DFT (PBEsol) gives Sc₃As₂S in P-3m1 a bulk modulus K of 96 GPa.
r²SCAN+D3(BJ)-ATM gives Br substituting for Se (Br_Se) (site 2 of 3) in ordered ReS₀.₅Se₁.₅ in P-1 (1/18 substitution) a ΔE_sub of 0.87 eV.
PET-OMat-S (machine-learned potential) predicts that LaBi₂Sb₂ in Cmcm has an E_form of -0.44 eV/atom.
HISS predicts that the Rb₃RhH₆ (110) surface in Fm-3m (thickness t = 9.1 Å) has a computed E_gap of 3.62 eV.
SevenNet-0 (machine-learned potential) predicts that 9R-BaSiO₃ has a bulk modulus K of 124 GPa.
DFT (r2SCAN) gives a neutral vacant Mo site (Va_Mo) in Hf₂Mo₃Si in P6₃/mmc (36 atoms per supercell) a near-Fermi-level density of states (DOS, window half-width ≈ 0.4 eV) of 0.714 states/eV per atom.
DFT (r2SCAN) gives Sr₃Cu₂Zn₂Sb₄ in P-3m1 a cell length a of 4.518 Å and a lattice parameter c of 16.55 Å.
hybrid DFT (HSE06) gives Al substituting for Ge (Al_Ge) in InGeO₃ in P-31m (1/6 substitution) (remark: doubtful) a computed maximum gap around the Fermi energy of 1.321 eV.
hybrid DFT (HSE06) gives the BaMgAu₂Ga (100) surface in I-4m2 (thickness t = 6.6 Å) a workfunction of 3.14 eV.
DFT (PBEsol) predicts that the MgTi₂Ir₂ (101) surface in P4/mbm (thickness t = 10.9 Å) has a workfunction of 3.85 eV.
vdW-DF3-opt2 gives Au substituting for Ag in Ag3NO3Se in R3c (1 in 12) a ΔE_sub of 0.35 eV.
DFT (PBEsol) predicts that the (110) surface of MgCdSSe in P4/mmm (10.9 Å film) has an electron affinity χ of 4.93 eV.
HISS predicts that the Cs₂KIrF₆ (110) surface in Fm-3m (thickness t = 6.4 Å) has an electron affinity χ of 1.35 eV.
hybrid DFT (HSE06) gives the scheelite-type RbReO₄ (001) surface (thickness t = 6.5 Å) a computed E_gap of 6.06 eV.
AM05 gives a neutral Sn-on-Mg antisite (site 1 of 2) in Mg2SnZnO4 in Pm (32-atom cell, from the pure elements) (remark: doubtful: it includes the strain energy of another functional's geometry) a ΔEf of 3.53 eV.
optB88-vdW predicts that a neutral Sc vacancy (next to 2 Ge, 3 Se and 1 Te) in Sc4GeTeSe2 in P2/m (32-atom cell) has a near-Fermi-level density of states (DOS, window half-width ≈ 0.4 eV) of 0.392 states/eV per atom.
hybrid DFT (HSE06) predicts that the (100) surface of Nb2Se in C2/m (6.9 Å film) has a computed E_gap of 0.00 eV.
hybrid DFT (HSE06) gives W substituting for Nb in VNb2TaC4 in P4/mmm (1 in 8) (remark: doubtful: it includes the strain energy of another functional's geometry) a ΔE_sub of 1.57 eV.
DFT (PBEsol) predicts that a neutral Hf-on-Al antisite defect (Hf_Al) in Hf₄AlC₂Te in P-6m2 (32-atom supercell, referenced to the pure elements) has a ΔEf of 1.59 eV.
DFT (PBEsol) gives a neutral vacant Sr site (Va_Sr) (next to 2 Ga and 5 Pt) in Sr₄Pt₃Ga in Pmm2 (32-atom supercell, referenced to the pure elements) a ΔEf of 1.95 eV.
hybrid DFT (HSE06) gives a neutral native F interstitial (Fᵢ) in SrGeF₆ in R-3 (32 atoms per supercell) a computed maximum gap around the Fermi energy of 4.819 eV, a computed HOMO-LUMO gap of 3.637 eV, a M_tot per cell of 1 Bohr magnetons and a largest atomic spin magnetic moment of 0.733 Bohr magnetons.
hybrid DFT (HSE06) gives the TiNbNi₂Zn₂ (10-10) surface in P-3m1 (thickness t = 14.7 Å) (remark: doubtful: it includes the strain energy of another functional's geometry) a γ_surf of 2.37 J/m2.
DFT (r2SCAN) gives Pb substituting for Ga (5-fold site) in Ba2CuGa3Al4 in C222 (1 in 9) a ΔE_sub of 0.45 eV.
DFT (r2SCAN) predicts that Sn substituting for Mo (Sn_Mo) in scheelite-type BaMoO₄ (1/8 substitution) has a M_tot per cell of 2 Bohr magnetons and a largest atomic spin magnetic moment of 0.411 Bohr magnetons.
HSE06+D3(BJ) predicts that ordered Si₀.₇₅Ge₀.₂₅S in Cm has a directional harmonic mean hole mass ⟨1/mh*⟩⁻¹ of 0.292 mₑ and an enthalpy of mixing ΔH_mix from the Cmc21 end members SiS and GeS of 1.078 meV per atom.
DFT (r2SCAN) predicts that the (100) surface of Rb2NbO3F in I4mm (4.0 Å film) has an electron affinity χ of 0.58 eV.
DFT (PBEsol) gives the LuScO₂ (11-20) surface in R-3m (thickness t = 5.2 Å) a workfunction of 2.92 eV.
DFT (PBEsol) gives N substituting for O in La2O in P4/mmm (1 in 8) a near-Fermi-level density of states (DOS, window half-width ≈ 0.4 eV) of 0.879 states/eV per atom.
DFT (PBEsol) gives a thin (100)-oriented layer of La₂IrGe (slab thickness of about 11 Å, indexed in the ordered cell, La atoms nearest the surface replaced with Y) an average nearest-neighbor distance ⟨dNN⟩ of 2.791 Å, a vertical height h between the lowest and highest atoms of 9.236 Å and a minimum distance d_min from a substitution site to any atom in the rest of the slab of 2.839 Å.
r²SCAN+rVV10 gives a 2D sheet of TiSnPtSe₆ in P312 (2-layer-thick film) an effective mass of electrons of 0.80 mₑ.
PET-OMat-S (machine-learned potential) predicts that Cu₄MnTeSe₃ in Cm has a volume of 20.7 Å^3/atom.
DFT (LDA) predicts that a neutral vacant Se site (Va_Se) (3-fold site) in a sheet of YHSe₂ (32 atoms per supercell) (remark: doubtful) has an IP of 6.12 eV.